Calculations on polar orthorhombic (Pca21) HfO2 with Al on 12.5% of the cation sites and compensating vacancies on 3.12% of the O sites, with the dopants filling adjacent cation planes in turn, normal to the polar phase's c axis (stress-free, Hf28Al4O62 cell) with DFT-LDA yield a mean static dielectric constant at fixed strain of 21.8, a long-axis (a) static dielectric constant, strain-clamped of 18.9, a static dielectric tensor component ε_22 at constant strain of 23.8 and a static relative permittivity ε_r along the polar c-axis at constant strain of 22.6. With r²SCAN, we obtain for ZrO2 with the monoclinic P21/c structure and 12.5% cationic substitution by Ti (clamped to the polar phase's (111) plane at 0% biaxial strain, in its own lowest orientation, one quasi-random Zr28Ti4O64 cell) (remark: not checked against measurements; the monoclinic phase is strongly distorted) a mean static dielectric constant at fixed strain of 31.4, a static relative permittivity perpendicular to the film, strain fixed, long axis ~55° and twofold axis ~55° from the normal, normal in its acute angle of 28.4, a tr(ε_∞)/3 of 5.02, a minimum principal value of the static relative permittivity tensor at fixed strain of 18.9, a second-largest principal static permittivity at constant strain of 32.1 and a highest principal static relative permittivity at constant strain of 43.1. With DFT-LDA, we obtain for oxygen-deficient Mg-doped rutile TiO2 (1 Ti-site Mg and 1 O vacancy in 8 f.u.) (lowest arrangement found, (110) film at +2% biaxial strain, space group P1, the ideal rutile cell's axes a ≤ b, single domain at 0 K and fixed strain) (remark: the same calculation in r2SCAN+rVV10 missed its lab check; for one orientation of the dopants; the cell is polar, so this may be a frozen ferroelectric's response; undoped rutile TiO2 comes out much too soft) a mean static relative permittivity of 241, an out-of-plane ε(0) of 46.6, a static dielectric constant ε_0 in the a direction of 74.6, a static permittivity in the b direction of 75.8 and a static permittivity ε_c of 570. With r²SCAN, we obtain for Hf0.5Zr0.5O2 with the monoclinic P21/c structure and 6.25% cationic substitution by Sn (clamped to the polar phase's (001) plane at -2% biaxial strain, in its own lowest orientation, one quasi-random Hf15Zr15Sn2O64 cell) (remark: not checked against measurements) a mean static dielectric constant at fixed strain of 18.0, an ε_⊥ at constant strain (long axis ∥ film normal, twofold axis in the film plane) of 15.4, a tr(ε_∞)/3 of 4.71, a minimum principal value of the static relative permittivity tensor at fixed strain of 14.9, a second-largest principal static permittivity at constant strain of 19.0 and a highest principal static relative permittivity at constant strain of 19.9. With DFT-LDA, we obtain for tetragonal (P42/nmc) Hf0.5Zr0.5O2 with Gd on 6.25% of the cation sites and compensating vacancies on 1.56% of the O sites (clamped to the polar phase's (111) plane at 0% biaxial strain, in its own lowest orientation, one quasi-random Hf15Zr15Gd2O63 cell) (remark: the same calculation in r2SCAN+rVV10 missed its lab check; the tetragonal cell is distorted, and is tetragonal only on average) a mean static dielectric constant at fixed strain of 34.5, a strain-clamped static relative permittivity normal to the film, c axis at about 55° to the normal of 34.5, a minimum principal value of the static relative permittivity tensor at fixed strain of 24.3, a second-largest principal static permittivity at constant strain of 34.2 and a highest principal static relative permittivity at constant strain of 45.0. With DFT-LDA, we obtain for polar orthorhombic (Pca21) ZrO2 with Y on 6.25% of the cation sites and Nb on 6.25% of the cation sites ((001) film at -2% biaxial strain, one quasi-random Zr28Y2Nb2O64 cell) (remark: not checked against measurements) a mean static dielectric constant at fixed strain of 24.0, an out-of-plane static dielectric constant at fixed strain of 26.0, a tr(ε_∞)/3 of 5.55, a long-axis (a) static dielectric constant, strain-clamped of 20.6, a static dielectric tensor component ε_22 at constant strain of 25.4 and a static relative permittivity ε_r along the polar c-axis at constant strain of 26.0. Calculations on germanium-doped tetragonal-phase HfO2 (P42/nmc), doping level 18.8% of cation sites (stress-free, one quasi-random Hf26Ge6O64 cell) with r²SCAN+rVV10 (remark: this method missed its lab check; the tetragonal cell is distorted, and is tetragonal only on average) yield a mean static dielectric constant at fixed strain of 26.6, a minimum principal value of the static relative permittivity tensor at fixed strain of 16.3, a second-largest principal static permittivity at constant strain of 26.7 and a highest principal static relative permittivity at constant strain of 36.7. Calculations on polar orthorhombic (Pca21) Hf0.75Zr0.25O2 with La on 12.5% of the cation sites and compensating vacancies on 3.12% of the O sites (stress-free, one quasi-random Hf21Zr7La4O62 cell) with r²SCAN+rVV10 yield a mean static dielectric constant at fixed strain of 25.2, a long-axis (a) static dielectric constant, strain-clamped of 23.0, a static dielectric tensor component ε_22 at constant strain of 24.4 and a static relative permittivity ε_r along the polar c-axis at constant strain of 28.3.